1. palmierite-type strontium orthovanadate, (10-11) facet, alternative slab cut: r²SCAN surface energy 1.15 J/m2
2. low-temperature phase manganese bismuthide (P63/mmc, no. 194): r²SCAN with spin-orbit coupling, self-consistent self-consistent anisotropy constant K in r2SCAN 1.10 MJ/m³, self-consistent anisotropy energy per magnetic atom in r2SCAN 0.335 meV
3. Mn2CoBe (P42/mnm): r²SCAN bulk modulus 110 GPa
4. V2PdZnO6 (C2/m, no. 12): r²SCAN+U density 5.27 g/cm³, energy above competing phases 59 meV/atom, states at Fermi level 0.16 per eV per atom